First-principles data

When substitutional As on the Ga site near the interface of Al<sub>2</sub>O<sub>3</sub> on cation-terminated In<sub>0.5</sub>Ga<sub>0.5</sub>As(001) (9.3 Å into the In0.5Ga0.5As from interface 2, the lower cation-terminated (001) face of In0.5Ga0.5As against Al2O3, at a site bonded to 4 As) is calculated with TASK (remark: one site in one model; the same calculation in HSE06 missed its lab check), the ε(+2/+1) − E<sub>VBM</sub>, In<sub>0.5</sub>Ga<sub>0.5</sub>As is 0.07 eV and the ε(+1/0) − E<sub>VBM</sub>, In<sub>0.5</sub>Ga<sub>0.5</sub>As is 0.42 eV.